Calculated properties

According to r²SCAN+SOC, Be4Zn4S7Se (space group P3m1) has a directionally averaged hole effective mass (harmonic mean) of 0.610 m_e. At the DFT-r2SCAN level, ZnGa2Se3S (space group Cm) (remark: doubtful) shows a directionally averaged hole effective mass (harmonic mean) of 0.377 m_e. According to DFT-PBEsol, tetragonal Ca4GeS5 (space group I4) has a directionally averaged hole effective mass (harmonic mean) of 0.598 m_e, an arithmetic mean of the Voigt and Reuss shear moduli of 38.55 GPa, a modulus of elasticity (Hill average) of 94.98 GPa, a C11 of 130.2 GPa and a C12 of 31.21 GPa. According to DFT-PBEsol, hexagonal LaLuO3 (space group P-6m2) has a directionally averaged hole effective mass (harmonic mean) of 1.742 m_e, an arithmetic mean of the Voigt and Reuss shear moduli of 39.26 GPa, a modulus of elasticity (Hill average) of 105.3 GPa, a C11 of 144.7 GPa and a C12 of 94.72 GPa. According to DFT-PBEsol, CsVOCl4 (space group C2) (remark: doubtful) has a directionally averaged hole effective mass (harmonic mean) of 3.332 m_e. At the WC level, trigonal MgPb2SSe2 (space group P3m1) shows a directionally averaged hole effective mass (harmonic mean) of 0.203 m_e. At the SCAN+rVV10 level, Li3Hg2In3Te8 (space group P-4) shows a directionally averaged hole effective mass (harmonic mean) of 0.274 m_e. At the DFT-r2SCAN level, rhombohedral FrInSe2 (space group R-3m) shows a directionally averaged hole effective mass (harmonic mean) of 0.614 m_e.